crystal, space group, functional, result
Cr2 In1 O8 Tl1, P-3m1, r2SCAN shifted to the HSE06 gap, n_o(589 nm) 2.12; refractive index along the c axis at 589 nm 2.13
Sc3Cu4Zn2, C2/m, r²SCAN, CIE L* 78; a* 3; color parameter b* 10; CIELAB chroma C* 11
Ag1 Ge5 Te6, C2/m, r2SCAN+rVV10, interband imaginary permittivity ε″ at 3 eV 15; interband imaginary permittivity ε″ at 5 eV 2.4
Au3 Ni1, P4/mmm, r²SCAN, calculated band-gap energy (incl. SOC) 0.00 eV
KCoNpS3, P21/m, r²SCAN, magnetic moment 0.00 μB/atom
Cu1 Mg3 Sr1, P21/m, r²SCAN, orbital-resolved DOS at E_F for Sr 4d (eV⁻¹ per Sr atom) 0.79; orbital-resolved DOS at E_F for Cu 3d (eV⁻¹ per Cu atom) 0.049
La3YSe4, Cmmm, r2SCAN+rVV10, interband imaginary permittivity ε″ at 3 eV 1.5; interband imaginary permittivity ε″ at 5 eV 6.7
Ce1 Rb1 Se4, P4/nbm, r2SCAN+rVV10, occupied Se 4p band centre relative to the VBM -3.17 eV
Cd1 Hg2 O6 Se1, P-1, r²SCAN, bulk modulus K 63 GPa
MoSi2O6, C2/c, r2SCAN+U, CBM effective mass 9.80 m0
Ir3 Mn1, Pmmm, r²SCAN, density of states at the Fermi level 0.73 per eV per atom
La1 Mg1 Ni1, Pmma, r²SCAN, mean atomic volume 22.6 A^3/atom
Br8 Cu3 Ni1, C2/m, r2SCAN+U+rVV10, calculated E_g 0.50 eV
Y3Rh7P4, C2/m, r²SCAN, interband imaginary permittivity ε″ at 0.5 eV 49; interband imaginary permittivity ε″ at 0.75 eV 32; interband imaginary permittivity ε″ at 1 eV 27; interband imaginary permittivity ε″ at 1.25 eV 28; interband imaginary permittivity ε″ at 1.5 eV 26; interband imaginary permittivity ε″ at 2 eV 21
Be1 Gd2 Ir2, Immm, r²SCAN, average Bader volume per Gd atom 17.4 Å3; average Bader volume per Ir atom 28.6 Å3; average Bader volume per Be atom 3.3 Å3
Rb1 Se8 Y5, C2/m, HSE, calculated E_g 2.49 eV